We ran rev-vdW-DF2 on an ordered monolayer of the phosphonic acid C12H27O3P (R-PO(OH)2 → RPO3H* + ½ H2, R = dodecyl) on bare Pd(111) (3.81 molecules per nm², 1 per cell) (remark: this kind of calculation missed its lab check; r2SCAN+rVV10's magnetism here may be an artefact; such changes were mostly too negative) and found that its work function difference (coated minus uncoated) is -1.21 eV. When a calcium substitutional on aluminum in zinc-blende AlP in F-43m is calculated with DD-RSH-CAM (remark: this method missed its lab check on levels), the ZPL of the conduction-band-to-defect transition (initial charge state 0) is 1.77 eV, the reorganisation energy λ for electron capture by a centre of charge 0 is 0.36 eV, the mean energy of the phonons coupled to electron capture by a center of charge 0 is 34 meV, the lower-bound Huang-Rhys factor for capture of an electron by the defect with charge 0 is 10.6, the classical barrier for nonradiative electron capture in the 0 charge state is 1.39 eV and the photoluminescence peak energy for radiative recombination of a conduction-band electron with the defect in charge state 0 is 1.41 eV. When a kink in the B step (close-packed, with a triangular microfacet) on the (111) surface of Ni in Fm-3m (unreconstructed, from the vicinal (13 15 7) surface with kinks 8.6 Å apart and terraces 7.1 Å wide, for the Ni atom with 6 neighbours within 2.94 Å) is calculated with GGA-PBEsol, the z − z_bulk (z along the outward normal of the vicinal surface) is -0.14 angstrom, the average relative bond-length change Δd/d_bulk is -2.7 %, the centroid of the occupied d-projected DOS with respect to E_F is -1.62 eV and the on-site magnetic moment m is 0.77 μ_B. When C on O's site in wurtzite ZnO in P63mc is calculated with r²SCAN (remark: this charge state isn't settled), the shortest C–O bond length, q = +6 is 1.29 angstrom and the off-center displacement of C (charge state +6) is 2.13 angstrom. When the reaction AlH(CH3)2* → Al(CH3)2* + H* on Al-terminated RuAl(100) precovered with 14.9 Al per nm² (1.07 nm² cell) is calculated with rev-vdW-DF2 (remark: this method puts whole depositions too far uphill; the layer is metastable), the ΔE_rxn (species adsorbed separately) is 0.12 eV. We ran RPBE//r2SCAN+rVV10 on the reaction Zn(C2H5)2(g) + H* → ZnC2H5* + C2H6(g) (exchange with a surface group; the molecule's C atom bonds to the surface group's H atom, and the rest of the molecule stays on the surface) at a surface Ga atom on H-covered GaN(0001) surface (three-quarters of the surface atoms H-terminated, A = 1.05 nm² per cell) (remark: not checked against measurements) and found that its adsorption energy of the reactant before it reacts (negative values mean binding) is 0.20 eV and its reaction energy from separated reactants to separated products is -0.80 eV. When Y on C's site in C in Fd-3m (net spin 1 μB at charge +2 and 0 μB at charge +1) is calculated with HSE06 + one-dimensional multiphonon theory (remark: may be a broken-symmetry spin state; the spin is unsure; the carrier changes its orbital on the way; from an extrapolated curve; depends on where the coupling is taken; such values missed their lab check badly, and real capture can be far faster), the σ_p(T = 300 K) for direct multiphonon capture of a hole at a defect of charge +1 is 3.8e-18 cm², the σ_p(T = 150 K) for direct multiphonon capture of a hole at a defect of charge +1 is 4.3e-19 cm², the σ_p(T = 450 K) for direct multiphonon capture of a hole at a defect of charge +1 is 9.5e-18 cm², the C_p (300 K, direct multiphonon capture, defect charge q = +1 before capture) is 5.7e-11 cm³/s and the thermal activation energy of σ_p near 300 K, hole capture by the defect in charge state +1 is 0.07 eV. We ran r2SCAN+rVV10 on an O atom (bonded to C, and to Si of the surface; accepting an H bond from O) of intact adsorbed butanal on amorphous Si2N2O with 1.7 NH2, 3.4 OH and 3.4 NH per nm² (coverage 0.85 per nm²) (remark: one small patch, and a learned potential made the glass; the surface is metastable, as it has a lower form) and found that its interatomic distance between bonded O and C atoms is 1.42 angstrom, its O–Si(surf) bond length is 1.70 angstrom, its r(H···A) as hydrogen-bond acceptor from O–H is 1.94 angstrom and its z − z(top heavy atom of the adsorbate-free surface) is -0.4 angstrom. When an O monovacancy close to the am-Al2O3/beta-Ga2O3(-201) heterointerface (layer: amorphous Al2O3, distance from interface 1: 3.4 Å, bonded atoms: 3 Al) is calculated with r²SCAN (remark: one site in one model; one charge is only metastable; a lower structure may be missing; the same calculation in HSE06 missed its lab check), the (+2/+1) CTL referenced to the VBM of β-Ga2O3 is 3.52 eV and the (+2/0) CTL referenced to the VBM of β-Ga2O3 is 3.19 eV. We ran HSE on the magnesium–tantalum complex (Mg_Hf–Ta_Hf) in monoclinic HfO2 (charge -2, spin 1/2, about C1 symmetry, nucleus: Ta with 7 O at 1.98 to 2.25 Å, part of the defect and with the most spin) (remark: transition-metal guests' couplings missed their lab check; the orbital term is left out, and may be large; the isotropic part lacks core polarization; in a test radical the isotropic part was over 25% off the all-electron value) and found that its ¹⁸¹Ta anisotropic hyperfine parameter b (A∥ = a + 2b) is -69.6 MHz. When rock salt Zn0.67Mg0.33O with Se on 4.17% of the anion sites (no applied stress, one SQS realization with cell contents Zn32Mg16O46Se2) is calculated with LDA (remark: not checked against measurements), the a lattice parameter is 4.253 angstrom. We ran r2SCAN on PBEsol geometries on randomly distributed substitutional Ge on Al sites in Al in Fm-3m (5.8 defects per 100 lattice sites) and found that its approximate Al share of the projected DOS at the Fermi level is 87 % and its approximate Ge share of the projected DOS at the Fermi level is 13 %. When the protolytic elimination of HF from Rh(CH3O)F5 + CH3OH to form Rh(CH3O)2F4 in the gas phase is calculated with transition-state theory with Eckart tunneling on ωB97M-V//ωB97X-D3(BJ) (remark: this method missed its lab check on rates; spin-contaminated; a ground state's spin is unsure; needs a change of spin, so may be far slower; another path, which needs no crossing of spins, may set the rate; overstated, as the saddle lies below the reactants), the log10 of the high-pressure-limit rate constant (cm³ molecule⁻¹ s⁻¹) at 100 °C on the quartet surface is -9.8, the log10 of the high-pressure-limit rate constant (cm³ molecule⁻¹ s⁻¹) at 200 °C on the quartet surface is -10.3, the log10 of the high-pressure-limit rate constant (cm³ molecule⁻¹ s⁻¹) at 300 °C on the quartet surface is -10.7 and the log10 of the high-pressure-limit rate constant (cm³ molecule⁻¹ s⁻¹) at 400 °C on the quartet surface is -11.0. We ran r²SCAN on a Si dangling bond (three C back bonds) near the interface of SiO2 with the polar faces of 4H-SiC (0.8 Å into the 4H-SiC from interface 1, the Si face, (0001), of 4H-SiC against SiO2, total charge 0, reaction: Si-F + H2O → Si-OH + HF) (remark: one path at one site in one model; not checked against measurements) and found that its energy barrier from the initial state to the transition state is 2.65 eV, its backward barrier is 2.22 eV and its reaction energy is 0.43 eV. We ran r2SCAN ΔSCF on HSE06 geometries on an added F atom (bonded to 1 Ge at 1.82 Å and 1 Hf at 2.43 Å with an angle of 156°; 0.7 Å into the amorphous HfO2 from the interface) at a Ge dangling bond (backed by three Ge) with added F (charge 0; at the interface) in a stack of HfO2-on-germanium system with (001) substrate orientation (remark: atoms' shifts narrowly missed their lab check; one small model of the interface) and found that its Ge-VBM-referenced F 1s binding energy E_b with single-line calibration to experiment is 684.96 eV. We ran r²SCAN on O on N's site with added H near the interface of Al2O3 on GaN(0001) (N-face GaN(000-1)/Al2O3, interface no. 2, 6.2 Å on the GaN side) (remark: one site in one model; the passivant doesn't stay bonded at the defect; not checked against measurements) and found that its passivation energy ΔE_pass w.r.t. molecular H2 at E_F − E_VBM = E_g/2 in GaN (< 0 if exothermic) is 1.31 eV. When the gas-phase ligand exchange Zn(C2H5)2 + Al(N(CH3)2)3 → Zn(N(CH3)2)(C2H5) + Al(N(CH3)2)2(C2H5) is calculated with collision-limit rate theory on r2SCAN-D4//ωB97X-D3(BJ) (remark: not checked against measurements; no saddle was found, and the real rate may be far lower; the pair may be trapped as a complex), the upper limit to log₁₀ k at 100 °C (high-pressure limit, k in cm³ molecule⁻¹ s⁻¹) is -14.9, the upper limit to log₁₀ k at 200 °C (high-pressure limit, k in cm³ molecule⁻¹ s⁻¹) is -13.5, the upper limit to log₁₀ k at 300 °C (high-pressure limit, k in cm³ molecule⁻¹ s⁻¹) is -12.5 and the upper limit to log₁₀ k at 400 °C (high-pressure limit, k in cm³ molecule⁻¹ s⁻¹) is -11.9. When vacancy-assisted copper migration in NbAl3 in I4/mmm (substitutional on the Al site, paired with an Al vacancy, chemical potentials limited by the elemental phases or spontaneous vacancy formation, competing compounds neglected) is calculated with optB86b-vdW on r2SCAN geometries (remark: the same calculation in r2SCAN missed its lab check; diffusion in real samples may be far faster), the activation energy of diffusion with equilibrium vacancies, Nb-rich is 3.18 eV and the activation energy of diffusion with equilibrium vacancies, Al-rich is 3.74 eV. We ran B3LYP-D4/C-PCM on the third transition state in the aqueous cleavage of the Si-P bond of SiF3-PH2 (a cluster model of phosphorus-doped silicon) by water (3 further explicit waters, in pure water, associative path; at this point: 2 H transfers) and found that its Si–P distance to the leaving group is 2.290 angstrom and its magnitude of the imaginary frequency ν‡ is 1088 cm⁻¹. We ran HSE06//r2SCAN+rVV10 on initially bare rutile GeO2(110), after replacing 8.4 O per nm² by S (periodic surface cell, 1.07 nm² in area) (remark: a rebuilt layer, which a real surface needn't reach; sensitive to the slab's thickness) and found that its vacuum potential energy step change from the unmodified surface, relative to the deep-slab potential is 0.09 eV. When amorphous indium gallium zinc oxide (In:Ga:Zn = 1:3:6 in atomic ratio) with interstitial oxygen (at a site where it sits at charge 0 as a peroxide ion, one O bonded to Zn at 1.92, 1.95 and 2.24 Å, the other O to Zn at 1.98 and 2.10 Å, E_F at the CBM, referenced to ½O2) is calculated with HSE (remark: a learned potential made the glass; not checked against measurements, and a related check on crystals missed; a single hole may be bound too weakly; one site in one model; includes a lasting rearrangement of the glass), the energy required to form the defect in charge state -1 is -0.31 eV. We ran ωB97M-V/SMD//B3LYP-D4 on the aqueous cleavage of the Sc-O bond of Sc(OH)2(H2O)-OSi(OH)3 (a cluster model of a silicate of Sc) by HF (3 further explicit waters, etchant at 1 mol/L, an alternative to the lowest path found, a path on which the metal first binds the new group) (remark: this method missed its lab check; the metal has fewer neighbors than in many solids, so may react far more easily than its film; the metal may hold too few waters; ωB97M-V's barriers on metals are below measured ones; forms with a further bridge, which can be much lower, were left out) and found that its Δ‡G at 25 °C (greatest increase from the reactants or any preceding local minimum) is 55.6 kJ/mol. When the reaction Sc(MeCp)* → Sc(cyclo[C(CH2)CHCHCHCH])* + H* on Sc/Si-terminated ScSi(010) (axes c < a < b) is calculated with rev-vdW-DF2 (remark: this method missed its lab check; the barrier may be too low, as DFT didn't follow the whole path), the E_TS − E_IS, with the adsorbed reactant as initial state is 0.46 eV. When an O atom (of a hydroxyl; neighbours In at 2.25 Å (which has 6 O), In at 2.29 Å (6 O), In at 2.30 Å (6 O); H at 0.983 Å; 0.98 Å from the defect) at interstitial H (charge +1; as a hydroxyl; nearest metals Zn at 2.4 Å, In at 2.5 Å, In at 2.6 Å, In at 2.7 Å and Zn at 2.8 Å) in amorphous In-Zn oxide (In:Zn = 2:1) (1 eV broadening, energy scale calibrated to ZnO's measured peak) is calculated with r2SCAN with half a core hole (remark: such values missed their lab check; a learned potential made the glass), the E_onset (O K-edge, σ = 0.25 Mb) is 533.62 eV, the spectral centroid E_c of the oxygen K-edge absorption in the range 528 to 548 eV is 539.55 eV, the O K-edge XAS peak position (1st of 3 peaks) is 535.2 eV, the O K-edge absorption peak energy (2nd of 3 peaks) is 538.2 eV and the energy of the 3rd of 3 peaks in the O K-edge XAS spectrum is 544.5 eV. We ran GGA-PBEsol on interstitial F in a stack of amorphous HfO2 between TiN(001) electrodes (2.2 Å inside the electrode from interface 1, 8.6×10¹³ per cm²) (remark: one site in one model; the defect moves or rebonds away from this site; only metastable here) and found that its fluorine Bader charge is -0.85 e. We ran HSE06 on r2SCAN geometries on the recoil ejection of AlF2 from the surface of fluorinated α-Al2O3(0001), with 15.3 bridging F per nm², then modified (O replaced by 2 F: 1.5 per nm²) (whole AlF2 group kicked along the outward surface normal, 3 Al–F bonds to the surface, group's Al atom 1.10 Å below the topmost atom, 1.37 nm² cell, 0 K) (remark: not checked against measurements) and found that its energy required to fully detach neutral AlF2 without re-optimisation of either fragment is 8.92 eV. We ran ωB97M-V//ωB97X-D3(BJ) on the gas-phase dissociation Mg(EtCp)(NH2) → Mg(NH2) + EtCp (remark: not checked against measurements) and found that its dissociation energy at 0 K is 3.55 eV. We ran LAK on r2SCAN geometries on a Zn atom (bonded to 5 O; 3.38 Å from the defect) at interstitial H (charge +1; as a hydroxyl; nearest metals In at 2.5 Å, Zn at 2.5 Å, In at 2.6 Å, In at 2.8 Å and In at 3.0 Å) in amorphous In-Ga-Zn oxide (In:Ga:Zn = 4:1:1) (remark: such values missed their lab check; a learned potential made the glass) and found that its ⁶⁷Zn NQCC (C_Q) is -12.3 MHz. When an O atom (bonded to 1 In, 1 Ga and 1 Zn; 3.19 Å from the defect) at an O vacancy holding one H (charge +1; as H on metal; the missing O was bonded to 2 In and 1 Ga; nearest metals In at 2.0 Å, Ga at 2.0 Å, In at 2.1 Å, Ga at 3.2 Å and Zn at 3.6 Å) in amorphous In-Ga-Zn oxide (In:Ga:Zn = 2:1:2) is calculated with r²SCAN (remark: such values missed their lab check; a learned potential made the glass; includes a lasting rearrangement of the glass; the sign means little, as η is near 1), the ¹⁷O C_Q is 4.56 MHz and the asymmetry parameter of the nuclear quadrupole interaction is 0.91. We ran HSE06-D3(BJ)//r2SCAN+rVV10 on the etch step F2(g) → F (on the site's neighbour Si) + F (on the site's own Si), with the surface's Si-Si parted (the first reaction of F2 near the Si-Si back bond of (*Si)(*SiH)SiF2; once the site has reacted with 1 HF) on hydrogen-terminated silicon (110) with one Si-H bond per top-layer atom (simulation box with 1.25 nm² in-plane area) (remark: not checked against measurements; its electronic state is in doubt) and found that its ΔE_ads prior to reaction (< 0 when bound) is -0.05 eV. We ran PBEsol on rescaled r2SCAN geometries on a single F atom inserted into amorphous Ta50C25N25 (averaged over supercells, no ZPE correction) (remark: not checked against measurements; a site's energy may be too low, if the glass itself settled; a most stable site has a host atom moved to another place, and a lower one may have been missed; an unconverged hop may be higher; the glass itself settled at a site, which makes this unsure; for H in metallic glasses such barriers are mostly above the measured ones; a learned potential made the glass) and found that its diffusion activation energy E_D is 2.83 eV. When Sr4Sn3O10 (Ruddlesden-Popper) (σ = 0, SG P21/c, aristotype RP axes with a ≤ b, single-domain, T = 0 K, constant strain) is calculated with r2SCAN+rVV10 with PBEsol's Born charges and ε∞ (remark: the Ruddlesden-Popper cell can't hold tilts that may lower it), the lowest principal value of the static dielectric constant κ is 13.4, the intermediate principal component of the diagonalized static dielectric tensor is 14.9 and the static dielectric constant ε_s (largest principal component) is 19.7.